Simulation summary

[r²SCAN+rVV10 on rescaled PBEsol geometries] cobalt (Co) (P63/mmc), (0001) cleavage with Si replacing Co atoms at the fracture plane, Si coverage 4.78 atoms nm⁻² or 1 per 4 primitive 1×1 cells, no net cell charge, cleavage through a 1.98 Å interlayer gap (remark: not checked against measurements): change in the rigid work of separation per Si atom (from the pure crystal's) = -0.74 eV, peak traction (in rigid separation, estimated at PBEsol's peak opening) = 33.3 GPa, relative change in the peak traction (from the pure crystal's, estimated at PBEsol's peak opening) = -9.8 %